Calculated properties

According to harmonic transition-state theory on RPBE//rev-vdW-DF2, the reaction AlCl3* → AlCl2* + Cl* on Al-terminated γ-TiAl(110) precovered with 6.6 I per nm² (1.37 nm² cell) (remark: the surface itself rearranges; the barrier may be far too high, as the path may not begin at the reactant's lowest pose; may include a further rebuilding of the surface; may be too fast, as any rise to the separated fragments isn't counted) has a decadic logarithm of the forward rate coefficient in s⁻¹ at 200 °C of -0.5, a decadic logarithm of the forward rate coefficient in s⁻¹ at 300 °C of 1.6 and a decadic logarithm of the forward rate coefficient in s⁻¹ at 400 °C of 3.1.
At the harmonic transition-state theory on r2SCAN+rVV10//rev-vdW-DF2 level, CH2CCH(a) → CH2C(a) + CH(a) at the Al-terminated Ni2Al3(10-11) surface (remark: the same calculation in rev-vdW-DF2 missed its lab check on barriers; a much lower path may exist) shows a decadic logarithm of the forward rate coefficient in s⁻¹ at 200 °C of -7.9, a decadic logarithm of the forward rate coefficient in s⁻¹ at 300 °C of -4.2, a decadic logarithm of the forward rate coefficient in s⁻¹ at 400 °C of -1.6 and a lg(k_rev/s⁻¹) at 300 °C, site-normalised, unit coverages of -13.3.
At the harmonic transition-state theory on rev-vdW-DF2 level, the reaction SiH2Cl2* → SiH2Cl* + Cl* on Si-terminated MnP-type RhSi(011) (axes b < a < c) precovered with 8.8 Cl per nm² (1.58 nm² cell) (remark: this method missed its lab check on clean surfaces' barriers) shows a decadic logarithm of the forward rate coefficient in s⁻¹ at 200 °C of -5.9, a decadic logarithm of the forward rate coefficient in s⁻¹ at 300 °C of -2.8, a decadic logarithm of the forward rate coefficient in s⁻¹ at 400 °C of -0.7 and a log10 of the probability of reaction per impinging gas molecule at 300 °C, provided the layer does not block it of -16.4.
At the harmonic transition-state theory on r2SCAN+rVV10//rev-vdW-DF2 level, the reaction CHCCHCHCC* → CCHCHCC* + CH* on Al-terminated D0₂₃-ZrAl3(110) (remark: the same calculation in rev-vdW-DF2 missed its lab check on barriers) shows a decadic logarithm of the forward rate coefficient in s⁻¹ at 200 °C of 1.8, a decadic logarithm of the forward rate coefficient in s⁻¹ at 300 °C of 3.8, a decadic logarithm of the forward rate coefficient in s⁻¹ at 400 °C of 5.3 and a lg(k_rev/s⁻¹) at 300 °C, site-normalised, unit coverages of 1.4.